Calculated properties

Compound & Symmetry & Case & Functional & Remark & Result \\
\hline
(110) 180° domain wall in orthorhombic Pca21 Hf0.5Zr0.5O2 & - & with the tetragonal pattern reversed and the polar layers in register, cations ordered in planes that alternate along c & r²SCAN+rVV10 & not checked against measurements & domain wall energy 163.5 mJ/m²; energy barrier for rigid translation of the entire wall by one step, O crossing the cation plane 46.4 mJ/m²; field that removes the barrier for the whole wall to move at 0 K (with oxygen crossing the cation plane) 5.4 MV/cm; wall polarization change ΔP, with oxygen crossing the cation layer 134.4 μC cm⁻²; dilation across the domain wall -7 pm \\
anatase TiO2 with 1 Be for Ti and 1 O vacancy in 16 formula units & - & lowest arrangement found, stress-free, space group P1, the ideal anatase cell's axes a ≤ b & r²SCAN+rVV10 & not checked against measurements; includes local shifts around the defects & average polar displacement of Ti along a 0.007 Å; polar displacement parallel to b averaged over titanium sites 0.040 Å; average polar shift of Ti in the c direction 0.030 Å \\
a single Co adatom on one layer of pseudomorphic Ag on Ru(0001) & - & - & r²SCAN+rVV10 & the added element's arrangement is assumed & d_min(adatom–Ag) at the lowest-energy adsorption site 2.56 Å; adatom height at the lowest-energy site, relative to the outermost atom of the clean surface 2.00 Å; net atomic charge from Bader analysis at the most stable site 0.25 e; absolute value of the Hirshfeld-projected spin moment on the adatom, most stable site 2.16 Bohr magnetons; relative energy of the hcp site with respect to the fcc site 0.023 eV \\
amorphous InGaZnO4 with 6.9 OH/nm² & - & reaction Hf(NMe2)4 → Hf(NMe2)3* + NMe2* (Hf(NMe2)4 = tetrakis(dimethylamido)hafnium), 1.16 nm² surface unit cell & r²SCAN+rVV10 & this method missed its lab check on barriers; a lower, reacted state exists; crowded by its periodic images; one patch of a glass that a learned potential made; the saddle may be that of another motion; the slab has a lower form & activation barrier relative to the adsorbed state 0.95 eV \\
amorphous InGaZnO_x (In/Ga/Zn molar ratio 2/1/1) & - & Ga atom (bonded to 4 O; 2.80 Å from the defect) at an O vacancy holding two H (charge +2; as one H on metal and a hydroxyl; the missing O was bonded to 2 Ga and 1 Zn; nearest metals Ga at 1.8 Å, Ga at 1.9 Å, Zn at 2.1 Å, Ga at 2.5 Å and Ga at 3.7 Å) & LAK on r²SCAN geometries & such values missed their lab check; a learned potential made the glass & ⁷¹Ga quadrupolar coupling constant C_Q 21.2 MHz \\
two-atom system of uncharged Kr and Re in free space & - & lowest-energy electronic solution found, head-on encounter, energy as ECM & scalar-relativistic MP2 & not checked against measurements; lacks spin-orbit coupling, which matters here & minimum internuclear distance at a collision energy of 1 eV 2.528 Å; minimum internuclear distance at a collision energy of 3 eV 2.130 Å; minimum internuclear distance at a collision energy of 10 eV 1.773 Å; minimum internuclear distance at a collision energy of 30 eV 1.480 Å; minimum internuclear distance at a collision energy of 100 eV 1.184 Å \\
α-stannous oxide & - & Cl(O), at the chemical-potential limit giving the lowest formation energy, Δμ(Cl) = -1.82 eV, Δμ(O) = -2.93 eV (elemental references) & r²SCAN+rVV10 with HSE06 band edges & an unsure finite-size correction; not converged with the cell's size; not checked against measurements & defect formation energy at the valence band maximum (q = +1) 2.12 eV; E_form (EF at midgap) 2.25 eV \\
SiH2Cl2 + SiH2 → SiH3SiHCl2 (insertion, gas phase) & - & - & r²SCAN-D4//ωB97X-D3(BJ) & - & enthalpy of reaction at 298 K -249.8 kJ mol⁻¹ \\
Al(Me-amd)(CH3)2 adsorbed on Al-terminated RuAl(100) & - & Me-amd: N,N'-dimethylacetamidinate & optB88-vdW//rev-vdW-DF2 & the same calculation in rev-vdW-DF2 missed its lab check & ΔE_ads (negative for stable adsorption) -1.94 eV; formation energy ΔEf with respect to solid aluminum and gaseous CH4, NH3 and H2 2.36 eV \\
gas-phase dissociative electron attachment e⁻ + GeMe3(OAc) → GeMe3⁻ + OAc & - & - & PBE0-D3(BJ)//ωB97X-D3(BJ) & not checked against measurements & 0 K thermochemical threshold energy 3.12 eV \\
gas-phase dissociative ionization e⁻ + Fe(CO)3(SMe2) → Fe(CO)3 + Me2S⁺ + 2 e⁻ & - & - & PBE0-D3(BJ)//ωB97X-D3(BJ) & not checked against measurements; a ground state's spin is unsure & 0 K thermochemical threshold energy 9.72 eV \\
surface reaction Al(CH3)(ads) + H(ads) → Al(ads) + CH4(ads) on Rh(111) & - & - & rev-vdW-DF2 & this method missed its lab check & activation barrier from reactants adsorbed at infinite separation 1.61 eV \\
dehydrated surface of amorphous SiO2 bearing strained, exposed Si centers and 1.4 free OH groups per square nanometer & - & reaction Ru(tmm)(CO)3 → Ru(tmm)(CO)2* + CO (Ru(tmm)(CO)3 = tricarbonyl(trimethylenemethane)ruthenium) at a full inhibitor layer of aniline (bound by aniline → C6H6N* + H*; 1.4 per nm²), less one molecule per cell,, 1.45 nm² surface unit cell, gas-phase pressure of 10 Pa & transition-state theory on r²SCAN+rVV10 & not checked against measurements; an unconfirmed saddle; one patch of a glass that a learned potential made; the slab has a lower form; with estimated vibrations & log10(A / s⁻¹) for the reaction from the adsorbed state at 250 °C 12.6; log10[k(250 °C)/s⁻¹] for the adsorbed precursor state reacting -4.3 \\
gas-phase reaction HCl + Si(OCH3)(OSiH3)3 → Si(OH)(OSiH3)3 + CH3Cl & - & second reactant: a molecular model of a methoxy group; surface modeled: silica & ωB97X-D3(BJ) & - & bond length r(H–Cl) (reactant 1, reacting bond) 1.28 Å; Mayer bond index for the H-Cl bond that reacts in the first reactant 0.99; C–O interatomic distance for the bond undergoing reaction in the second reactant 1.42 Å; MBO of the reacting C–O bond in reactant 2 0.87; carbon partial charge in reactant 2 (Hirshfeld scheme) -0.02 e \\
adsorbed H2O on clean CoSi2(111) with a Si–Co–Si triple layer as the outermost layer & - & coverage 0.91 × 10¹⁴ cm⁻², molecular state & r²SCAN+rVV10 & - & E_def,surf 0.04 eV; adsorbate preparation energy 0.02 eV; ΔE_int of the deformed adsorbate and slab -0.59 eV; E_ads,nl (nonlocal dispersion part of the adsorption energy) -0.13 eV; ZPE change on adsorption 0.08 eV; top harmonic vibrational wavenumber of the adsorbate 3640 cm⁻¹ \\
titanium disilicide & Cmcm & freestanding 0.53 nm thick membrane with (001) surface orientation, made, 3-atomic-layer-thick film & RPBE on rescaled r²SCAN geometries & this method missed its lab check on elements' work functions & electron work function 4.32 eV \\
MeSH adsorbed on Mo(110), with half a layer of O in threefold hollows (2×1) & - & coverage 0.89 per nm², intact & RPBE & at best metastable, as a reacted form is lower in r2SCAN+rVV10 & shortest interfacial S-Mo bond, adsorbate S to substrate Mo 2.68 Å \\
OSG network (SiCOH) of composition Si32C16O48H32 whose bridging units are 25% CH2 & - & one NH3 molecule, most favorable site in one cell, center to nearest glass atom 2.53 Å before insertion, shortest contact after insertion 2.44 Å for H–O, no thermal motion & r²SCAN+rVV10 & the glass is a bond-switching model & total Bader charge of the molecule 0.01 e; maximum intramolecular bond distance 1.020 Å; maximum atomic displacement of the glass 0.07 Å; deformation energy of the glass 0.01 eV \\
SiH2OC(CH3)(CHC(CH3)(O)) adsorbed on Ir(211) & - & - & rev-vdW-DF2 & a pose with a barely broken bond is lower; some starts fell apart, so it may be short-lived & nearest-neighbour O_ads–Ir_surf distance 2.08 Å; nearest-neighbour C_ads–Ir_surf distance 2.16 Å; nearest-neighbour Si_ads–Ir_surf distance 2.34 Å; longest C-C bond length in the adsorbate 1.51 Å; longest C-O bond length in the adsorbate 1.36 Å; r(O–Si) within the adsorbate 1.71 Å \\
two-atom system of uncharged Ti and Nb in free space & - & lowest electronic state found, unrestricted calculation & scalar-relativistic r²SCAN & - & expectation value of the S² operator with the atoms 0.25 Å apart 3.76; expectation value of the S² operator with the atoms 0.3 Å apart 3.76; expectation value of the S² operator with the atoms 0.35 Å apart 8.75; expectation value of the S² operator with the atoms 0.4 Å apart 8.75; expectation value of the S² operator with the atoms 0.45 Å apart 0.76; expectation value of the S² operator with the atoms 0.5 Å apart 0.76 \\
gas-phase reaction GeMe3(vinyl) → GeHMe3 + C2H2 & - & - & ωB97M-V//PBE0-D3(BJ) & not checked against measurements & reaction enthalpy at 298 K 166.7 kJ mol⁻¹; ΔG (298 K, 1 bar) 126 kJ mol⁻¹; ΔG (500 K, 1 bar) 98 kJ mol⁻¹; ΔG (700 K, 1 bar) 69 kJ mol⁻¹ \\
CuAu-ordered GaAlAs2 & - & In(Al), atomically ordered alloy, growth limit most favourable to defect formation, indium and aluminum chemical potentials of -0.78 and -1.25 eV, respectively, measured from the elements & r²SCAN with HSE06 band edges & not checked against measurements & defect formation energy at the valence band maximum (q = 0) 0.15 eV; E_form (EF at midgap) 0.15 eV \\
β-Si3N4(0001) with 6.0 NH2 and 6.0 NH per nm² & - & N atom (in C3H9AlNO; bonded to 2 H and Al) of the adsorbed product of the step N-AlMe(OiPr)* + NH3 → N-Al(NH2)(OiPr)* + CH4 (earlier: AlMe2(OiPr) monomer binds at N-H and loses Me as CH4), coverage 0.67 per nm² & PBEsol ΔSCF on r²SCAN+rVV10 geometries & its lab check passed, but had no case like this; the product may have lower forms & N 1s core-level binding energy (CLBE, from the surface's pre-adsorption vacuum level, aligned to one measured peak) 401.54 eV; binding energy offset of the nitrogen 1s photoemission peak from the substrate's own peak 0.99 eV \\
cubic boron monoarsenide & F-43m & (V(B)–H(i)) defect complex, charge -2, atom: As with 3 B at 2.07 Å, 2.0 Å from the defect & HSE06 ΔSCF on r²SCAN geometries & such values missed their lab check & As 3d BE shift vs. pristine crystal -2.17 eV \\
gallium(III) arsenide & F-43m & antimony on a gallium site at a coherent twin boundary (CTB) on (111), rotation twin, charge state 0, relative to the same site in the bulk & r²SCAN (VASP) & not checked against measurements & site energy E_site in hexagonal (ABA) stacking at a distance of 1.2 Å from the central plane of the fault in the anion-face direction -0.082 eV; E_site at d = 2.0 Å from the fault center (cation-face side, cubic layer) -0.190 eV; relative defect energy ΔE at a cubic (k) site 4.5 Å from the fault mid-plane towards the anion-polar face 0.017 eV; E_site at d = 5.3 Å from the fault center (cation-face side, cubic layer) 0.003 eV \\
Hf5Pd9P7 & Amm2 & geometry optimized at the r²SCAN level, axis convention a < c < b & LAK + Boltzmann transport with a constant mean free path & the same calculation in r2SCAN missed its lab check; so anisotropic that a polycrystal's value can lie far from the mean & apparent charge-carrier density from the modulus of the mean Hall constant at 295 K 1.07 ×10²² cm⁻³; Hall mobility per nm of mean free path at 295 K 1.09 cm² V⁻¹ s⁻¹ \\
tetragonal (P42/nmc) HfO2 with Si on 6.25% of the cation sites & - & stress-free, one quasi-random Hf30Si2O64 cell & GGA-PBEsol & the same calculation in r2SCAN+rVV10 missed its lab check; the tetragonal cell is distorted, and is tetragonal only on average & relative energy with respect to the ferroelectric Pca2_1 phase -5.4 meV per formula unit \\
SiF3–CH3 + H3O⁺(aq) (Si–C acid hydrolysis, low-k OSG cluster model) & - & 6 extra explicit H2O, [etchant] = 1 M, associative pathway & LC-ωPBE-D3(BJ)/SMD//B3LYP-D4 & this method missed its lab check; the change with temperature is unreliable; probably too high, as the hydronium must stay beside the bond & log10 of the Eyring rate constant per bond (s⁻¹) at 80 °C and 1 M etchant -11.7; log10 of the Eyring rate constant per bond (s⁻¹) at 160 °C and 1 M etchant -9.0 \\
gaseous HfF(OH)2 & - & name: fluorodihydroxohafnium & B2GP-PLYP-D3(BJ)//ωB97X-D3(BJ) & not checked against measurements & vertical ionization potential 7.17 eV; adiabatic ionisation potential (AIP) 6.91 eV; electron affinity (vertical) 0.59 eV; electron affinity E(optimized neutral) − E(optimized anion) 0.69 eV; anion VDE 1.19 eV \\
baddeleyite-type hafnium dioxide & - & W(Hf), net spin moment: 1 μB for charge +1, 2 μB for charge 0 & HISS & the host also self-traps holes; from an extrapolated curve; such barriers missed their lab check, and real ones can be far lower & hole capture barrier Eb (classical, CCD, initial charge state q = 0) 2.28 eV \\
Ru2Si & Pnma & Ru(i), displacing one Si atom from its lattice site & PBEsol + dilute-defect thermodynamics & not checked against measurements; may depend on the cell's size & E_f,eff (low T, stoichiometric composition) 3.75 eV \\
interstitial H in amorphous In-Ga oxide (In:Ga = 1:5) & - & 180-atom sample no. 7, Fermi level at the conduction band minimum, against ½H2 & HSE & a learned potential made the glass; the activation energy is too high, to judge by measurements & formation plus migration energy for long-range diffusion, from the lowest-energy site, charge state +1 0.82 eV \\